[r²SCAN] Ga6InP7 [Imm2, #44]: theoretical direct gap Eg,dir = 1.787 eV